GeSb₂S₄, atomically thin sheet / PBEsol (remark: doubtful: the gap is so narrow that the bands may be crossed or inverted) / computed band gap: 0.04 eV
Mn₂FeNi₉ (P4/mmm) / r²SCAN+rVV10 / magnetic moment: 1.37 μB/atom
LaYAl₂O₆ (P4/mmm) / r2SCAN / electron effective mass: 0.51 m_e
CaCl2-type calcium bromide, +1% uniaxial strain along [010] / PBE / electron effective mass: 0.80 m_e
cristobalite-type boron arsenate (I4̄), +0.75% biaxial strain in the (110) plane / HSE06@PBE / computed band gap: 6.48 eV
Ti₃W₃C₂N₄ (P3m1) / TPSS (remark: doubtful) / density of states within about 0.4 eV of the Fermi level: 0.400 states/eV per atom
Na3VO4 (I-42m) / PBE / volume: 15.3 Å³/atom
ThAu₂Al₂ (P4/nmm), +0.75% biaxial strain in the (110) plane / PET-OMat-S (machine-learned potential) / volume: 20.5 Å³/atom
ordered Al₂P₀.₅Sb₀.₅Bi (P3m1) / PBE / formation energy: -0.07 eV/atom
FePtPdNi (Pmm2) / PBEsol / density of states within about 0.4 eV of the Fermi level: 0.991 states/eV per atom / spin polarisation near the Fermi level: -52.28 % / largest spin moment on one atom: 3.158 μB
Hf₃Si₃N₈ (P6̄) / HSE06@PBE / computed band gap: 3.54 eV
NaYNi4Si2 (P-6m2) / PET-OMat-S (machine-learned potential) / formation energy: -0.44 eV/atom
CdGa2SnO6 (P-6m2) / LDA / density of states within about 0.2 eV of the Fermi level: 0.104 states/eV per atom
In₄Al₂P₃Sb₃ (P3m1) / MACE-MPA-0 (machine-learned potential) / elastic constant C44: 19.23 GPa / Poisson's ratio (Hill average): 0.321 / Vickers hardness (empirical estimate): 3.349 GPa / longitudinal speed of sound in a polycrystal: 4.264 km/s / transverse speed of sound in a polycrystal: 2.191 km/s / elastic Debye temperature: 237.5 K
ordered Sn₀.₅Si₀.₁₂₅Ge₀.₃₇₅N (P1) / mBJ / hole mass (harmonic mean over directions): 0.784 m_e
SnPtSe4 (P21/m) / LDA / formation energy: -0.37 eV/atom
ordered Zr₀.₂₅Ti₀.₇₅O₂ (P1) / LDA+U (remark: doubtful) / hole mass (harmonic mean over directions): 1.643 m_e
Nb₃MoS₈ (Pmm2), +2% uniaxial strain along [001] / rev-vdW-DF2 / volume: 19.2 Å³/atom
Ti5C2N3 (R-3m), +2% biaxial strain in the (0001) plane, other dimensions held / MACE-MPA-0 (machine-learned potential) / energy relative to the unstrained cell: 14.99 meV/atom / mean in-plane stress, positive in tension: 11.71 GPa
TiNbCN (R3m) / r2SCAN / volume: 10.4 Å³/atom
HfPd₄AuZn₂ (R3̄m) / PET-MAD-S 1.6 (machine-learned potential) / elastic constant C11: 185.8 GPa / elastic constant C12: 132.9 GPa / elastic constant C13: 95.62 GPa / elastic constant C33: 197.9 GPa / elastic constant C44: 15.21 GPa
Fe3NiAs2 (Pmc21) / PBE / largest spin moment on one atom: 2.310 μB
CrPtO₂ (C2/m) / PBEsol / largest spin moment on one atom: 2.158 μB
PbSrTi₂O₆ (Pmm2), on the lattice of PbSrHf2O6 / PBE (remark: doubtful) / hole mass (harmonic mean over directions): 1.293 m_e